{"compound": "Ga₂STe₂", "space_group": "Cc", "method": "DFT-PBEsol", "calculated bandgap [eV]": 1.27}
{"compound": "CaSi2", "space_group": "P4332", "method": "DFT-PBEsol", "G_VRH [GPa]": 21.38, "isotropic Young's modulus in the Voigt–Reuss–Hill (VRH) scheme [GPa]": 58.01, "c11 [GPa]": 79.25, "c12 [GPa]": 61.69, "c44 [GPa]": 38.19, "ν (Hill average)": 0.357}
{"compound": "BiGa₂AgSe₂", "space_group": "I-4m2", "method": "DFT (LDA)", "electronic DOS in a window of about ±0.2 eV centered on the Fermi energy [states/eV per atom]": 0.136}
{"compound": "ZrAuAg2", "space_group": "Pmm2", "method": "PET-MAD-S 1.6 (machine-learned potential)", "remark": "doubtful: it relaxed to a cell whose proportions differ from the given one's by over 8%", "bulk elastic modulus [GPa]": 107}